Calculated properties

[r²SCAN] tetragonal IrRuSrSi2 (space group I-4m2, No. 119), Ag incorporated on the Ru sublattice, 1 in 5: substitutional energy = 1.81 eV
[GGA-PBEsol] tetragonal Ni2PtSc3(110) slab (space group P4/mmm, No. 123), 9.0 Å film: WF = 3.59 eV
[HISS] tetragonal CaSr3S4(110) slab (space group P4/mmm, No. 123), 14.7 Å film: theoretical Eg (direct) = 3.947 eV
[rVV10] WMoS2Se2 (space group C2/m), sheet, 1 layer (remark: doubtful): VBM depth below vacuum = 5.30 eV
[MACE-MPA-0 (machine-learned potential)] scrutinyite (lead dioxide), Sb incorporated on the Pb sublattice, 1 in 8: substitutional energy = -2.78 eV
[N12] tetragonal BiZrY (space group I4/mmm, No. 139): average DOS within approximately ±0.4 eV of the Fermi level = 0.977 states/eV per atom
[GGA-PBEsol] trigonal GaCo3Fe2 (space group P-3m1, No. 164) (remark: without LO-TO splitting): highest Γ-point phonon frequency = 284 cm⁻¹
[r²SCAN] monoclinic GaIn6P4As3 (space group Cm, No. 8), neutral H in an interstitial position, 28-atom cell: largest host-atom relaxation distance = 0.497 Å
[PBEsol+DMFT] cubic CoIrTiSc (space group F-43m, No. 216), Nb incorporated on the Ti sublattice, 1 in 8: largest persistent d-electron local moment in the paramagnet = 0.703 μ_B, largest instantaneous d-shell moment m_inst = 1.741 μ_B
[GAM] Mn3Au4 (space group I4/mmm), (110) surface, 7.0 Å film (remark: not the ground state; doubtful: it includes the strain energy of another functional's geometry): γ_surf = 0.66 J/m^2
[HSE] orthorhombic SnGeO4 (space group Cmmm, No. 65): theoretical largest energy gap near the Fermi level = 2.971 eV, theoretical occupied-unoccupied gap = 2.971 eV
[rVV10] monoclinic Ga3In3S2Te4 (space group Cm, No. 8), 2D sheet, 2 layers: average electron effective mass = 0.29 mₑ
[vdW-DF-C09] tetragonal Cu2Pt2Y (space group I4/mmm, No. 139): theoretical electronic band gap = 0.00 eV
[r²SCAN-L] Zr4NS (space group I41md) (remark: doubtful: it includes the strain energy of another functional's geometry): formation energy from the elements = -1.16 eV atom⁻¹
[GGA-PBEsol] hexagonal Al5Mn(10-10) slab (space group P6322, No. 182), 12.4 Å film (remark: doubtful): mean nearest-neighbour (NN) spacing = 2.572 Å, vertical distance between the film's topmost and bottommost nuclei = 11.24 Å, minimum distance between any two atoms = 2.371 Å
[r²SCAN] tetragonal AuBa2Te2F2 (space group P-4m2, No. 115), Sb incorporated on the Te sublattice, 1 in 8: substitutional energy = 0.99 eV
[TASK] tetragonal LTB (space group I41cd, No. 110), F incorporated on the O sublattice (site 3 of 4), 1 in 28: total spin magnetic moment of the cell = 0.997 μ_B, maximum atom-resolved spin moment = 0.306 μ_B
[HSE] thortveitite-type Sc2Ge2O7 (space group C2/m): lattice parameter a = 6.545 Å, lattice constant b = 8.719 Å, unit-cell edge length c = 4.923 Å, density = 4.208 g/cm³, mean nearest-neighbour (NN) spacing = 1.803 Å, conventional-cell β = 102.7 degrees
[HSE06+D3(BJ)] trigonal SnVS3Te (space group P3m1, No. 156), neutral Sn vacancy, 24-atom cell, from the pure elements (remark: doubtful: it includes the strain energy of another functional's geometry): E_f = 6.68 eV
[r²SCAN] tetragonal Pt3Nb (space group I4/mmm, No. 139), neutral Pt vacancy (site 1 of 2), 36-atom cell, Pt-rich: E_f = 1.38 eV
[HSE] tetragonal Sn2Rh2Sr(100) slab (space group I4/mmm, No. 139), 8.8 Å film: theoretical electronic band gap = 0.00 eV
[r²SCAN+D3(BJ)] trigonal PbLa2Cl2 (space group P-3m1, No. 164), neutral Cl-on-Pb antisite defect, 30-atom cell, from the pure elements: E_f = -0.99 eV
[vdW-DF3-opt1] trigonal Al2AsSb(11-20) slab (space group P3m1, No. 156), 6.3 Å film: CBM depth below vacuum = 4.60 eV
[r²SCAN] K2PtCl6-type rubidium hafnium chloride(111) slab, 17.5 Å film: VBM depth below vacuum = 7.22 eV
[HSE] BaSrZn4AlSn3 (space group I212121) (remark: doubtful): average DOS within approximately ±0.4 eV of the Fermi level = 0.187 states/eV per atom
[r²SCAN] orthorhombic AlScMgO4 (space group Imma, No. 74), neutral F in an interstitial position, 28-atom cell: largest host-atom relaxation distance = 1.566 Å
[PET-OMat-S (machine-learned potential)] chalcopyrite CuBSe2 (space group I-42d, No. 122), Ta incorporated on the Cu sublattice, 1 in 8: substitutional energy = 3.92 eV
[HSE] alpha-tantalum hemicarbide (space group P-3m1, No. 164), Zn incorporated on the Ta sublattice, 1 in 18: average DOS within approximately ±0.4 eV of the Fermi level = 0.207 states/eV per atom
[SCAN] trigonal Al3CoY3Si2 (space group P31m, No. 157), neutral Co-on-Si antisite defect, 27-atom cell: average DOS within approximately ±0.4 eV of the Fermi level = 0.396 states/eV per atom
[optB88-vdW] orthorhombic PtRhY (space group Imma, No. 74), neutral Rh-on-Pt antisite defect, 36-atom cell, from the pure elements (remark: doubtful: it includes the strain energy of another functional's geometry): E_f = 0.47 eV
[GGA-PBEsol] orthorhombic AlIn2ScN4 (space group Amm2, No. 38), Mg incorporated on the Sc sublattice, 1 in 4 (remark: doubtful): total spin magnetic moment of the cell = 0.440 μ_B, maximum atom-resolved spin moment = 0.047 μ_B
[r²SCAN+D3(BJ)-ATM] tetragonal BiAgOSe(101) slab (space group P4/nmm, No. 129), 7.3 Å film: theoretical Eg (direct) = 0.637 eV